According to DFT-HSE06, Sc substituting for Si adjacent to Cl substituting for C in 4H-CSi (4H polytype, charge +1, spin 1/2, on the quasi-cubic site of C and the quasi-cubic site of Si, about Cs symmetry, nucleus: Sc with 4 C at 2.06 to 2.36 Å and 1 Cl at 2.49 Å, part of the defect, 4.11 Å from the atom with the most spin) (remark: not checked against measurements) has a nuclear quadrupole coupling constant of ⁴⁵Sc of -44.1 MHz and a η_EFG of 0.00.
According to DFT-HSE06, Sc on La's site in hexagonal La2O3 (P-3m1) (charge +1, spin 1/2, about Cs symmetry, nucleus: Sc with 4 O at 1.99 to 2.02 Å, part of the defect, 3.15 Å from the atom with the most spin) (remark: not checked against measurements) has a nuclear quadrupole coupling constant of ⁴⁵Sc of -31.9 MHz and a η_EFG of 0.30.
According to r2SCAN on HSE06 geometries, Sc substituting for Al adjacent to Ca substituting for Al in wurtzite AlN (charge +1, spin 1, about Cs symmetry, nucleus: Sc with 4 N at 2.02 to 2.08 Å, part of the defect, 4.7 Å from the atom with the most spin) (remark: not checked against measurements) has a nuclear quadrupole coupling constant of ⁴⁵Sc of -13.0 MHz.
According to r2SCAN on HSE06 geometries, a vacancy on the O sublattice adjacent to Sc substituting for Hf in monoclinic HfO2 (#14) (charge +2, spin 1/2, on the O site with 3 Hf at a mean 2.08 Å, about C1 symmetry, nucleus: Sc with 6 O at 2.04 to 2.17 Å, part of the defect, 2.17 Å from the atom with the most spin) (remark: not checked against measurements) has a nuclear quadrupole coupling constant of ⁴⁵Sc of -31.5 MHz.